Computed values

We ran r2SCAN on Mg2Ga6Ge (space group Immm) and found that its width of hyperbolic range is 0.00 eV and its mean interband ε2 from 800 to 2500 nm is 91. We ran r2SCAN on Ca3MgRh (space group C2/m) and found that its width of hyperbolic range is 0.00 eV and its mean interband ε2 from 800 to 2500 nm is 29. When Ti3TaW (space group C2/m) is calculated with r2SCAN, the width of hyperbolic range is 0.00 eV and the mean interband ε2 from 800 to 2500 nm is 50. We ran r2SCAN on La8InAl2 (space group Immm) and found that its width of hyperbolic range is 0.00 eV and its mean interband ε2 from 800 to 2500 nm is 50. When Ca2Pt4SnSi3 (space group P-4m2) is calculated with r2SCAN, the width of hyperbolic range is 0.00 eV and the mean interband ε2 from 800 to 2500 nm is 39. When La2Pd4Ge3Bi (space group P-4m2) is calculated with r2SCAN, the width of hyperbolic range is 0.00 eV and the mean interband ε2 from 800 to 2500 nm is 32. We ran r²SCAN+rVV10 on La5GeTe4 (space group I4/m) and found that its width of hyperbolic range is 0.00 eV and its mean interband ε2 from 800 to 2500 nm is 2.5. When BaAu2Zn3 (space group P6/mmm) is calculated with r2SCAN, the width of hyperbolic range is 0.00 eV and the mean interband ε2 from 800 to 2500 nm is 49.